Task: estimate the DFT (PBEsol) result for Al1 N1 Ti2 (Cmcm) (under -0.5% of biaxial strain in the (10-10) plane (on the ordered crystal's own axes)).
Answer: lattice parameter along the a axis 2.950 angstrom, b-axis length 5.149 angstrom and c lattice constant 13.46 angstrom

Task: estimate the DFT (PBEsol) result for Al2 Cu1 (Pmmm).
Answer: lattice parameter along the a axis 2.686 angstrom, b-axis length 3.668 angstrom and c lattice constant 8.691 angstrom

Q: What does LAK give for the Br$_{S}$ defect (next to 3 Nb) in Nb1 S4 Sn1 (P$\bar{3}$m1) (1 in 16) (remark: doubtful: it includes the strain energy of another functional's geometry)?
A: The substitution energy is -0.90 eV.

Task: estimate the DFT (PBEsol) result for the (0001) surface of Zn2Ti3O8 (R-3m) (9.4 Å film).
Answer: mean NN distance 1.926 angstrom, slab thickness between the outermost nuclei 7.208 angstrom and separation of the closest pair of atoms 1.882 angstrom

Task: estimate the DFT-LDA result for a two-dimensional (2D) nanosheet of Nb1 Se2 (P6$_3$/mmc) (4 layers) (remark: doubtful).
Answer: workfunction 5.84 eV

Q: What does DFT (PBE) give for the Se$_{As}$ defect in As1 Be1 Li1 (P4/nmm) (1 in 8)?
A: The lattice parameter along the a axis is 3.776 angstrom, the c lattice constant is 6.212 angstrom, the average distance from the dopant site to its 4 nearest neighbors is 2.470 angstrom and the atomic volume change ΔΩ/Ω$_0$ is 1.094 %.

Task: estimate the SevenNet-l3i5 (machine-learned potential) result for monoclinic HfO$_2$ (001) (P2$_1$/c) (5.2 Å film).
Answer: E$_{surf}$ 1.10 J/m²

Q: What does DFT (PBEsol) give for a sheet of SnMoS2Se2 (Pm) (2 layers)?
A: The density of states N(E) averaged over approximately E$_F$ ± 0.2 eV is 0.362 states/eV per atom.